Calculated properties

crystal & system & functional & remark & specific surface energy [J/m²] \\
\hline
perovskite barium hafnium sulfide & (001)-oriented surface, film 13.8 angstroms in thickness & SG4 & doubtful: it includes the strain energy of another functional's geometry & 0.62 \\